NiGaO₃ (space group P6₃/mmc, #194) / DFT-HSE06 / average volume per atom 10.0 Å^3/atom
NaO₂Cl (space group C2/c, #15) / r2SCAN+D3(BJ) / frequency of the lowest Γ-point optical mode (negative values denote imaginary frequencies) 81.77 cm⁻¹ / ⟨ε∞⟩ 2.600 / static refractive index n(0) averaged over directions 1.612
Be₄CdSSe₄ (space group Imm2, #44) / DFT-PBEsol / transverse elastic wave velocity in the polycrystal 3.063 km s⁻¹ / Debye temperature from elastic constants 385.3 K
CrRh2 (space group P63/mmc), -1% biaxial strain in the (11-20) plane / SevenNet-l3i5 (machine-learned potential) / average volume per atom 13.4 Å^3/atom
Ba2CuO3 (space group Immm) / DFT-PBEsol (remark: without LO-TO splitting) / highest Γ-point phonon frequency 471 cm⁻¹
TaIrNi (space group P63/mmc) / HISS / electronic DOS in a window of about ±0.2 eV centered on the Fermi energy 0.180 states/eV per atom
Zr₃Al (space group P6₃/mmc, #194) / DFT-PBEsol / frequency of the lowest Γ-point optical mode (negative values denote imaginary frequencies) 87.80 cm⁻¹
ordered GaP₀.₅As₀.₅ (space group P3m1, #156) / DFT-r2SCAN / average volume per atom 21.5 Å^3/atom
Zr₂Ge (space group I4/mcm, #140) / DFT-r2SCAN / frequency of the lowest Γ-point optical mode (negative values denote imaginary frequencies) 130.8 cm⁻¹
SrMoIr (space group P4/nmm, #129) / SCAN / electronic DOS in a window of about ±0.2 eV centered on the Fermi energy 0.820 states/eV per atom
InGaAlP3 (space group P3m1), +0.5% biaxial strain in the (0001) plane / DFT-HSE06 / calculated lowest direct band-gap energy E_dir 1.948 eV
Nb3CoMo4 (space group P4/mmm) / DFT-PBEsol / calculated VBM–CBM gap 0.00 eV